Calculated properties

## marcasite-type FeSe2 in Pnnm, (010) surface, 14.5 Å thick film
r²SCAN results
remark: doubtful
calculated direct band gap: 0.470 eV

## RbNiCl3 in P63/mmc
r²SCAN results
remark: doubtful
conduction-band effective mass: 5.63 m_0

## zinc-blende GaAs in F-43m, neutral Ga-on-As antisite, 54-atom cell, As-rich
PBE results
defect formation energy: 2.56 eV

## thortveitite-type In2Ge2O7 in C2/m, (110) surface, 5.2 Å thick film
PBEsol results
CBM depth below vacuum: 5.75 eV

## cubic FeCoAl2 in Fm-3m
WC results
remark: doubtful
mean density of states in a window of roughly ±0.4 eV centred on EF: 0.747 states/eV per atom

## HfGeTi2O8 in P3
optB88-vdW results
average volume per atom: 24.7 Å3/atom

## rhombohedral Ag in R-3m, (11-20) surface, 5.7 Å thick film
SCC-DFTB (tight binding) results
mean density of states in a window of roughly ±0.2 eV centred on EF: 0.366 states/eV per atom

## rhombohedral V2CSi in R-3m, N_C, 25% N doping
PBEsol results
mean density of states in a window of roughly ±0.4 eV centred on EF: 0.930 states/eV per atom

## rhombohedral CoRhAl4 in R-3m, (11-20) surface, 4.1 Å thick film
PBE results
mean density of states in a window of roughly ±0.2 eV centred on EF: 0.730 states/eV per atom

## cubic Li2AuSn in F-43m, (110) surface, 9.1 Å thick film
PET-OMat-S (machine-learned potential) results
surface formation energy: 0.61 J/m^2

## 3C-SiC in F-43m, (110) surface, 6.2 Å thick hydrogen-passivated film
HSE06@PBE results
CBM depth below vacuum: 2.33 eV

## ScTi3N4 in Cmmm
LDA results
remark: doubtful: it includes the strain energy of another functional's geometry
formation enthalpy: -2.19 eV atom⁻¹

## InGaAlAs3 in P1, neutral Al-on-Ga antisite (site 2 of 2), 24-atom cell
HSE06@PBE results
calculated maximum bandgap in the neighbourhood of the Fermi energy: 0.986 eV
calculated occupied-unoccupied gap: 0.986 eV

## ScSbSe2Te, 2D slab
GLLB-SC results
calculated Eg: 2.19 eV

## tetragonal CuPt in P4/mmm
PBE results
cell parameter a: 2.770 Å
c-axis length: 3.632 Å
mass density: 15.41 g cm⁻³
mean nearest-neighbour distance: 2.671 Å
smallest interatomic separation: 2.671 Å
observed: CuPt (hongshiite, R-3m): density = 15.63 g/cm³

## HfO2, film with its surfaces parallel to the (001) planes, around 8 angstroms thick, outermost hafnium swapped out for zirconium
RPBE results
CBM depth below vacuum: 1.87 eV

## polar orthorhombic ZrO2, (100) surface, 8.0 Å thick film
HSE06@PBE results
calculated Eg: 5.58 eV
observed: bulk ZrO2 (phase not stated): band gap = 5.8 eV

## TaWS4, La_Ta in a sheet, 1-in-6 replacement
RPBE results
remark: doubtful: it includes the strain energy of another functional's geometry
substitution energy E_sub: 1.14 eV

## monoclinic SO6I2 in C2/c, 2D slab, 1L
r2SCAN+D4 results
CBM depth below vacuum: 5.28 eV

## ThFe2CSi in Cmcm, (100) surface, 3.9 Å film
PBEsol results
mean density of states in a window of roughly ±0.2 eV centred on EF: 0.844 states/eV per atom

## BiSbSeTe2 in R3m
PBE+D3(BJ) results
average volume per atom: 30.5 Å3/atom

## NiO in R-3m, Cd substituting for Ni, 1 in 14
PBE results
total magnetic moment per cell: 2 μB
maximum atom-resolved spin moment: 1.377 μB

## ZrSSe, sheet
r²SCAN results
CBM depth below vacuum: 5.27 eV

## rhombohedral InGaSe2 in R3m, 2D slab, 3 layers thick
LDA results
remark: doubtful
CBM depth below vacuum: 5.04 eV